DFT results

Crystal  System  Method  Remark  Result
hydroxyl-covered monoclinic ZrO2(-111) with a bridging OH density of 4.5 × 10¹⁴ cm⁻²  I atom (bonded to Hf; one of 2 alike) of intact adsorbed HfI4, coverage 0.75 per nm²  PBEsol ΔSCF on r2SCAN+rVV10 geometries  its lab check passed, but had no case like this; a bond of the surface opens  I 3d5/2 binding energy (referenced to the vacuum level of the adsorbate-free surface, calibrated to one measured line) 623.45 eV
bare Co(0001) slab  I atom (bonded to Hf, and to 2 Co of the surface; one of 3 alike) of intact adsorbed HfI4, coverage 1.19 per nm²  r2SCAN ΔSCF on r2SCAN+rVV10 geometries  its lab check passed, but had no case like this  I 3d5/2 BE (vs. EF, one-point calibration to experiment) 619.99 eV
bare, unpassivated (100) TiN  I atom (in H2ISi; bonded to Si, and to Ti of the surface) of the adsorbed product of the step SiH2I2 → SiH2I* + I*, coverage 0.86 per nm²  PBEsol ΔSCF on r2SCAN+rVV10 geometries  its lab check passed, but had no case like this; the program warned about the relaxation's electronic state; the product may have lower forms  I 3d5/2 BE (vs. EF, one-point calibration to experiment) 620.16 eV
hydroxylated anatase TiO2(001) surface (4.7 terminal OH/nm²)  I atom (in I2Ti; bonded to Ti; accepting an H bond from O; one of 2 alike) of the adsorbed product of the step O-H* + O-TiI3* → (O)2TiI2* + HI (earlier: TiI4 binds at O-H and loses I as HI), coverage 0.78 per nm²  PBEsol ΔSCF on r2SCAN+rVV10 geometries  its lab check passed, but had no case like this; the real surface's full reconstruction is left out; the product may have lower forms  I 3d5/2 binding energy (referenced to the vacuum level of the adsorbate-free surface, calibrated to one measured line) 625.09 eV